Simulation summary

Formula & Symmetry & System & Theory & Result \\
\hline
RuRh2NiAl4 & P4mm, no. 99 & neutral Rh vacancy (8-fold site), pure-element reservoirs, 32-atom supercell & PET-MAD-S 1.6 (machine-learned potential) & formation enthalpy 2.3 eV \\
V2Rh9Al & P4/mmm, no. 123 & neutral antisite Rh on the vanadium sublattice, pure-element reservoirs, 48-atom supercell & r²SCAN & formation enthalpy 2.0 eV \\
Au8Al (101) & I4/mmm, no. 139 & 10.8 Å slab & PBEsol & workfunction 5.1 eV \\
MgIn6Sn2 & P-3m1 & (10-11) surface, 8.2 Å film & HSE06 & calculated band gap 0.0 eV \\